At the HSE06-D3(BJ)//r²SCAN+rVV10 level, the etch step F2(g) → F (on a further Si and a further Si) + F (on its neighbour Si), with the surface's Si-Si parted (the first reaction of F2 near the Si-Si dimer bond of (*Si)2(*SiF)SiF) on Si(100)-(2×1), with one F on each dimer atom (1.18 nm² cell) (remark: not checked against measurements) shows an E_ads of the reactant prior to reaction (more negative = stronger binding) of 0.02 eV and an energy of the product relative to the separated reactants of -6.43 eV.

At the RPBE//r²SCAN+rVV10 level, the ligand transfer F* + Hacac → acac* + HF, which hands acac to a top Si atom (originally bonded to 3 O and 1 F) on amorphous-phase SiO2, θ(F) = 4.1 nm⁻² (1.45 nm² cell) (remark: not checked against measurements; one patch of a glass that a learned potential made) shows an E_ads of the reactant prior to reaction (more negative = stronger binding) of 0.40 eV, a ΔE_rxn (separated reactants → separated products) of 1.43 eV, a ΔE_rxn (separated reactants → adsorbed products, before desorption) of 1.10 eV and a product desorption energy of 0.32 eV.